Calculated properties

formula  symmetry  case  method  remark  result
clean AlN(10-10) surface  -  recoil ejection of Al from the surface, 0.93 nm² slab at 0 K, Al launched at 13.92 eV along the outward normal from 0.21 Å below the top atom, 3 bonds to substrate N, single run  r2SCAN molecular dynamics  -  greatest force pulling the Al back 5.96 eV/Å; rise of the Al at the greatest force 0.81 Å; angle of its flight from the normal (as the Al comes clear) 29 degrees; kinetic energy of its lateral motion (as the Al comes clear) 0.32 eV; kinetic energy of the slab (as the Al comes clear) 1.01 eV; largest displacement in the slab (as the Al comes clear) 0.36 Å
bare Ru(0001)  -  C atom (bonded to 2 F and C, and to Ru of the surface; C-F 1.35 to 1.36 Å, C-C 1.44 Å, C-surface Ru 2.07 Å) of intact adsorbed hexafluorobutadiene, coverage 0.99 per nm²  PBEsol ΔSCF on r2SCAN+rVV10 geometries  its lab check passed, but had no case like this  core-level C 1s binding energy (from the Fermi level, calibrated to one measured line) 287.84 eV
NH2/H-terminated Si(100)-(2×1) (one of each per dimer, all NH2 on the same side of the dimer row)  -  Mo atom (in ClMoO2; bonded to 2 O and Cl, and to N of the surface) of the adsorbed product of the step N-H* + MoO2Cl2 → N-MoO2Cl* + HCl, adsorption density 0.85 nm⁻²  r2SCAN on r2SCAN+rVV10 geometries  the product may have lower forms  Bader charge of Mo (ground state) 2.45 e
amorphous In-Ga-Zn oxide (In:Ga:Zn = 4:2:3)  -  O atom (bonded to 4 In; 3.00 Å from the defect) at interstitial H (charge +1; as a hydroxyl; nearest metals In at 2.7 Å, Ga at 2.7 Å, In at 2.8 Å, In at 2.8 Å and Ga at 3.2 Å)  HSE06 on r2SCAN geometries  such values missed their lab check; a learned potential made the glass  quadrupole coupling C_Q of ¹⁷O 2.01 MHz
amorphous Si3N4 with 4.3 NH2 and 4.3 NH per nm²  -  reaction N-H* + Si(nPr)(OMe)3 → N-Si(nPr)(OMe)2* + MeOH (Si(nPr)(OMe)3 = trimethoxy(propyl)silane), 1.16 nm² cell, gas at 10 Pa  transition-state theory on ωB97M-V//r2SCAN+rVV10  r2SCAN+rVV10 missed its lab check on sticking probabilities; its edge-sharing tetrahedra may be unusually reactive; one patch of a glass that a learned potential made; the slab has a lower form  Arrhenius activation energy of the reaction from the adsorbed state (250 °C) 1.42 eV; log10 of the rate constant of the reaction from the adsorbed state in s⁻¹ (250 °C) -2.7; log10 of the reverse rate constant in s⁻¹ (250 °C) -1.0; log10 of the reaction probability per collision (250 °C) -13.6
the reaction MoO(CH2CHCH2)* → Mo(CH2CHCH2)* + O* on Mo(321)  -  -  rev-vdW-DF2  this method missed its lab check  activation barrier from the adsorbed reactant 0.47 eV
gaseous RhOI2⁻  -  triplet, anion of: diiodooxorhodium  B2GP-PLYP-D3(BJ)//ωB97X-D3(BJ)  the singlet is spin-contaminated, so the true gap is probably about twice this  electronic energy of the singlet relative to the triplet 0.21 eV
gas-phase dissociation CH2tBu → tBu + CH2  -  parent molecule: neopentyl radical  PBE0-D3(BJ)//ωB97X-D3(BJ)  not checked against measurements  bond dissociation energy at 0 K 3.90 eV
amorphous In-Ga-Zn oxide (In:Ga:Zn = 1:1:4)  -  O atom (bonded to 1 In and 3 Zn at 1.94 to 2.20 Å) (the higher in coupling of 2 such), defect-free, quenched sample 1  HSE06 on r2SCAN geometries  such values missed their lab check; a learned potential made the glass  quadrupole coupling C_Q of ¹⁷O 2.73 MHz
silicon carbide (SiC)  F-43m  C-site As at the (111) ISF, q = +1  r2SCAN (VASP)  -  Bader charge of As (on the site nearest the fault plane) -1.9 e; shortest As-Si distance (on the site nearest the fault plane) 2.196 Å; displacement of As off its site (on the site nearest the fault plane) 0.02 Å; Bader charge of As (far from the fault) -1.9 e; shortest As-Si distance (far from the fault) 2.192 Å; displacement of As off its site (far from the fault) 0.01 Å
ferroelectric orthorhombic hafnium oxide  -  oxygen vacancy defect next to a hydrogen interstitial defect, charge +1, at a 3-fold site of O, C1 symmetry, local vibrational mode: the 2nd highest of 3  r2SCAN  the H fills the vacancy  share of the mode's kinetic energy (on the defect's H) 0.93
titanium disilicide (TiSi2)  Fddd  boron interstitial defect, energetically preferred site, B with 4 Si and 2 Ti neighbors  r2SCAN  -  vibrational energy ħω of B in the fixed host (lowest of three modes) 61 meV; vibrational energy ħω of B in the fixed host (middle of three modes) 67 meV; vibrational energy ħω of B in the fixed host (highest of three modes) 81 meV
gas-phase dissociation GeEt2⁺ → GeEt⁺ + C2H5  -  -  ωB97M-V//ωB97X-D3(BJ)  not checked against measurements  dissociation energy at 0 K 1.71 eV
hydroxylated alpha-Al2O3 (0001) carrying 15.3 × 10¹⁴ bridging OH/cm²  -  band of the skeletal bend at CH bonded to two C (mixed with the skeletal bend at C bonded to three C; one mode per cell) at the reacting site after the step O-H* + Hf(MeCp)2Me(OMe) → O-Hf(MeCp)2(OMe)* + CH4, lateral cell size 1.4 nm²  rev-vdW-DF2  not checked against measurements; the product may have lower forms  infrared intensity (per cell, field normal to the surface) 1.3 km/mol
one Fe atom on free-standing monolayer h-BN with a single N vacancy  -  where it lands from above, in a periodic sheet of 71 atoms  r2SCAN+rVV10  -  highest filled level relative to the vacuum (on the atom's side) -3.84 eV; lowest empty level relative to the vacuum (on the atom's side) -2.54 eV
cubic TaN(100) + 1.3 Cl/nm² (adsorbed on the bare surface)  -  removal of one surface atom as TaCl(g), lateral cell area of 0.77 nm²  rev-vdW-DF2//r2SCAN+rVV10  not checked against measurements; an upper bound; the starting surface has a lower form  removal energy (at the easiest site found, with any ligands taken from the surface) 8.87 eV